Crystal, Space group, Method, Debye-averaged speed of sound [km/s], Maximum sound velocity over all directions [km/s], Minimum sound velocity over all directions [km/s], Z_ac (polycrystalline) [MRayl], Amorphous limit of the lattice thermal conductivity at room temperature from the Cahill model [W/(m·K)]
Be2ZnO3, Cmc2_1, r2SCAN meta-GGA, 5.54, 9.04, 4.75, 39.1, 1.72